Calculated properties

With WC, we obtain for rhombohedral Cr2Se3 (-1.2% (0001) biaxial strain) a net magnetic moment μ of 1.20 μ_B/atom. With HSE06, we obtain for Ca2Cr2O5 (Pbam) (-2% (001) biaxial strain) (remark: not the ground state) a net magnetic moment μ of 0.67 μ_B/atom. Calculations on Sr4Ni6WO16 (Fmm2) with r2SCAN yield a net magnetic moment μ of 0.00 μ_B/atom. Calculations on Ni4N (Pm-3m) (+1% (110) biaxial strain) with PBE yield a net magnetic moment μ of 0.36 μ_B/atom. Calculations on Li3FeNi2O6 (C2/m) with PBE+U yield a net magnetic moment μ of 0.58 μ_B/atom. With PW91, we obtain for LaGdO2Te (P3m1) a net magnetic moment μ of 1.40 μ_B/atom. With r2SCAN, we obtain for Mn2PI (P3m1) a net magnetic moment μ of 0.00 μ_B/atom. Calculations on Li2GdIn (Fm-3m) with PBE yield a net magnetic moment μ of 1.77 μ_B/atom. With WC, we obtain for PdMnO2 (P4/mmm) a net magnetic moment μ of 0.00 μ_B/atom. Calculations on Ag2MnGeSe4 (I-42m) with LDA (remark: not the ground state) yield a net magnetic moment μ of 0.62 μ_B/atom. With PBEsol, we obtain for CoPd2Ni (Cm) a net magnetic moment μ of 0.80 μ_B/atom. With r2SCAN, we obtain for Na2LiVO3 (Pnnm) a net magnetic moment μ of 0.00 μ_B/atom. With r2SCAN, we obtain for FeCoPd2 (F-43m) a net magnetic moment μ of 1.42 μ_B/atom. Calculations on Zn2TiMnO6 (P4/mmm) with PBE+U yield a net magnetic moment μ of 0.32 μ_B/atom. With PBE, we obtain for Cr2HfCN2 (I4/mmm) (remark: not the ground state) a net magnetic moment μ of 0.89 μ_B/atom. With r2SCAN, we obtain for CoRu (Cmmm) (at 6 GPa) a net magnetic moment μ of 1.53 μ_B/atom. Calculations on L12 MnZn3 (Pm-3m) (ferromagnetic configuration) with RPBE yield a net magnetic moment μ of 0.66 μ_B/atom. With PBE, we obtain for W2TiVO8 (Immm) (+2.4% (001) biaxial strain) (remark: not the ground state; doubtful) a net magnetic moment μ of 0.22 μ_B/atom. With LDA, we obtain for VO (I4/mmm) (shear strain of +1.8% between the [110] and [001] directions) a net magnetic moment μ of 0.00 μ_B/atom. Calculations on Eu2IrIn8 (P4/mmm) with PBE+U yield a net magnetic moment μ of 0.00 μ_B/atom. Calculations on PbCaFeBiO6 (F-43m) with PBE yield a net magnetic moment μ of 0.29 μ_B/atom. Calculations on Nb3Co4B7 (Cmcm) with PBE yield a net magnetic moment μ of 0.03 μ_B/atom. Calculations on NiFe7N2 (P4/mmm) with r2SCAN yield a net magnetic moment μ of 1.96 μ_B/atom. With PBEsol, we obtain for BaMnSb2 (I4/mmm) (remark: not the ground state) a net magnetic moment μ of 0.90 μ_B/atom.